{"compound": "ordered Hf0.5Ti0.5O2", "space_group": "No. 113", "system": "under uniaxial strain of +1% in the [100] direction", "method": "PET-OMAD-S (machine-learned potential)", "energy relative to the unstrained cell [meV/atom]": 0.304, "uniaxial stress, positive in tension [GPa]": 1.171}
{"compound": "ordered Sn0.5Ge0.5Se", "space_group": "No. 26", "method": "DFT-r2SCAN", "calculated smallest direct gap [eV]": 1.216}
{"compound": "rock-salt VN", "space_group": "Fm-3m", "method": "GFN1-xTB (tight binding)", "remark": "doubtful: the cell's symmetry or starting geometry may have kept it from a lower structure", "shear modulus (Hill average) [GPa]": 45.42, "Young's modulus (Hill average) [GPa]": 124.4, "elastic constant C11 [GPa]": 210.8, "elastic constant C12 [GPa]": 134.0, "elastic constant C44 [GPa]": 50.78, "lab value": "shear modulus = 142 GPa (NaCl type), Young's modulus = 380 GPa (cubic, 298 K); VN (cubic, Fm-3m): C11 = 530 GPa (epitaxial single-crystal film on MgO(001), 1.2 um thick, SAW velocity directional variation), C12 = 142 GPa (epitaxial single-crystal film on MgO(001), 2.6 um thick, SAW velocity directional variation), C44 = 138 GPa (epitaxial single-crystal film on MgO(001), 1.2 um thick, SAW velocity directional variation)"}
{"compound": "perovskite CsCdF3", "system": "under uniaxial strain of +1.2% in the [001] direction", "method": "PBE+D3", "energy relative to the unstrained cell [meV/atom]": 0.564, "uniaxial stress, positive in tension [GPa]": 0.885}
{"compound": "Ti2Sn2S5Te3", "space_group": "No. 6", "method": "DFT (LDA)", "density of states within about 0.4 eV of the Fermi level [states/eV per atom]": 0.373}
{"compound": "MoSSe", "space_group": "No. 187", "system": "ordering with P-6m2 symmetry, 30% of pairs unlike", "method": "PET-OMAD-S+D3(BJ) (machine-learned potential)", "energy relative to the P3m1 order [meV/atom]": -0.082}
{"compound": "Al2Se2ClBr", "space_group": "No. 25", "system": "(001) in-plane biaxial strain of +2.4%, no out-of-plane cell relaxation", "method": "PBE+D3", "calculated smallest direct gap [eV]": 1.557}
{"compound": "GaPO4", "space_group": "No. 82", "method": "DFT-PBEsol", "elastic constant C33 [GPa]": 54.24, "elastic constant C44 [GPa]": 19.66, "Poisson's ratio (Hill average)": 0.194, "longitudinal speed of sound in a polycrystal [km/s]": 4.067, "transverse speed of sound in a polycrystal [km/s]": 2.506, "elastic Debye temperature [K]": 333.6}
{"compound": "ordered Hf0.5Zr0.5O2", "space_group": "No. 7", "method": "DFT-PBE", "volume [Å³/atom]": 12}
{"compound": "InNa3S2", "space_group": "No. 47", "method": "MACE-MPA-0 (machine-learned potential)", "energy of formation [eV/atom]": -0.6}
{"compound": "Heusler MnRh2Sn", "method": "PET-OMat-S (machine-learned potential)", "remark": "without LO-TO splitting", "top optical phonon [cm-1]": 198}
{"compound": "Heusler MnRu2Si", "space_group": "No. 225", "system": "(001) in-plane biaxial strain of +3%, no out-of-plane cell relaxation", "method": "DFT-PBEsol", "density of states within about 0.2 eV of the Fermi level [states/eV per atom]": 0.608, "mean Fermi velocity [10⁵ m/s]": 2.893, "spin polarisation near the Fermi level [%]": 94.37, "largest spin moment on one atom [μB]": 2.941, "energy relative to the unstrained cell [meV/atom]": 39.88, "mean in-plane stress, positive in tension [GPa]": 16.05}
{"compound": "rock-salt AlP", "method": "DFT-r2SCAN", "bulk modulus [GPa]": 110, "lab value": "AlP (F-43m): bulk modulus = 95 GPa"}
{"compound": "Zr2CuSe4", "space_group": "No. 227", "system": "(110) in-plane biaxial strain of +1%, no out-of-plane cell relaxation", "method": "GFN1-xTB (tight binding)", "calculated band gap [eV]": 0.0}
{"compound": "SnGe3", "space_group": "C2/m", "method": "DFT-PBEsol", "volume [Å³/atom]": 26}
{"compound": "MgMnTe2", "space_group": "No. 8", "system": "under uniaxial strain of +0.75% in the [001] direction", "method": "SevenNet-l3i5 (machine-learned potential)", "energy relative to the unstrained cell [meV/atom]": 0.305, "uniaxial stress, positive in tension [GPa]": 0.387}
{"compound": "SnZn3Se2Te2", "space_group": "No. 6", "method": "DFT (LDA)", "remark": "doubtful: it includes the strain energy of another functional's geometry", "energy of formation [eV/atom]": -0.2}
{"compound": "Pb2TiMnO6", "space_group": "Fm-3m", "method": "DFT-PBEsol", "remark": "not the ground state; doubtful", "mean electron mass [m_e]": 0.68}
{"compound": "Si3CGe2", "space_group": "Cm", "method": "DFT-PBEsol", "lattice constant a [Å]": 15.86, "lattice constant b [Å]": 3.624, "lattice constant c [Å]": 7.362, "density [g/cm³]": 3.905, "mean distance to the nearest neighbour [Å]": 2.110, "β of the conventional cell [°]": 103.9}
{"compound": "SiPBr", "space_group": "Ima2", "system": "+2% uniaxial strain along [001]", "method": "DFT (LDA)", "remark": "doubtful: it relaxed to a cell whose proportions differ from the given one's by over 8%", "volume [Å³/atom]": 25}
{"compound": "TiCu", "space_group": "No. 187", "system": "-0.8% (0001) biaxial strain", "method": "DFT-PBEsol", "lattice constant a [Å]": 2.634, "lattice constant c [Å]": 4.549, "density [g/cm³]": 6.769, "mean distance to the nearest neighbour [Å]": 2.634, "shortest distance from Cu to its first shell of neighbours [Å]": 2.634, "longest distance from Cu to its first shell of neighbours [Å]": 2.736, "lab value": "unstrained TiCu (amorphous): density = 6.25 g/cm³"}
{"compound": "51R-SiC", "space_group": "R3m", "method": "DFT-PBEsol", "energy of formation [eV/atom]": -0.3, "lab value": "SiC (phase not stated): formation enthalpy = -66.2 kJ/mol, or -0.343 eV/atom (298 K)"}
{"compound": "PbGeP2", "space_group": "No. 160", "system": "under an applied pressure of 3 GPa", "method": "rev-vdW-DF2", "change in volume [%]": -9.196}
{"compound": "YAlS3", "space_group": "No. 167", "method": "SevenNet-l3i5 (machine-learned potential)", "lowest optical phonon at the zone centre (negative if imaginary) [cm⁻¹]": -129.7}